Simulation summary

Task: estimate the rev-vdW-DF2 result for HCOO adsorbed on I-precovered Mo(321) with 5.4 I atoms per nm² (cell cross-section 1.11 nm^2) (remark: the layer rearranges into a higher form than its reference, and a lower one may exist).
Answer: shortest bond from adsorbate O to surface Mo 2.10 Å, longest O-C bond length within the adsorbate 1.27 Å and C-H bond length within the adsorbate 1.10 Å